DFT results

## ZrGe3O8 (C222, no. 21), +1% biaxial strain in the (001) plane
GLLB-SC results
electron effective mass m*: 0.41 m_0

## inverse perovskite Lu3InN
SevenNet-l3i5 (machine-learned potential) results
lowest optical phonon frequency at Γ (imaginary shown as negative): 80.00 cm⁻¹

## rutile-type SiO2, +1.2% uniaxial strain along [110]
DFT (PBEsol) results
lowest optical phonon frequency at Γ (imaginary shown as negative): 218.3 cm⁻¹
average electronic part of the relative permittivity: 3.492
observed: unstrained SiO2 (amorphous): electronic permittivity 2.13 (293 K, square of refractive index)

## TiPt3Si3Ge (Pm, no. 6), +2% uniaxial strain along [010], other dimensions held
DFT (PBEsol) results
avg. NN distance rNN: 2.455 Å
shortest Ti nearest-neighbour distance: 2.528 Å
maximum distance from Ti to its first-shell neighbors: 2.963 Å